DFT results

Compound, Case, Theory, Remark, Result
Ru(0001) with one hcp-bound O atom per four top-layer Ru atoms (2×2 periodicity), "Cl atom (bonded to 3 Ru of the surface) of the adsorbed product of the step HfCl4 → HfCl3* + Cl*, adsorbed at an areal density of 0.99/nm²", r²SCAN+rVV10, the product may have lower forms, minimum Cl–Ru bond distance to the substrate 2.46 angstrom; d_max(Cl–Ru_surf) 2.51 angstrom; height above the topmost non-hydrogen atom of the adsorbate-free surface 0.8 angstrom
α-cristobalite SiO2(101) with 4.9 single silanols per nm², "O atom (in Cl3H2HfO3Sn; bonded to H and Sn; accepting an H bond from O) of the adsorbed product of the step Sn-O-H* + HfCl4 → Sn-O-HfCl3* + HCl (earlier: SnCl4 binds at O-H and loses Cl as HCl, then H2O replaces the grafted group's Cl with OH, releasing HCl (three times)), coverage 0.61 per nm²", PBEsol ΔSCF on r²SCAN+rVV10 geometries, not checked against measurements; the product may have lower forms, XPS chemical shift of O 1s vs. O bonded to 2 H in H2O(g) -1.28 eV
wurtzite GaN, "Sb on the N site, net magnetization 2 μB (q = +2), 1 μB (q = +1)", HISS, "the spin is unsure; from an extrapolated curve; such barriers missed their lab check, and real ones can be far lower", classical hole capture barrier at charge +1 from the configuration coordinate diagram 0.03 eV
a free-standing (001) film of 6 cation layers cut from polar orthorhombic (Pca21) ZrO2, "polar axis c, 1×2 cell, with 3 × (OH⁻ added on the positive face and H⁺ added on the negative face) per 53 Å² cell", r²SCAN on r²SCAN+rVV10 geometries, not checked against measurements, total energy of the corresponding bulk phase relative to the bulk m-phase (P21/c) 50.0 meV per cation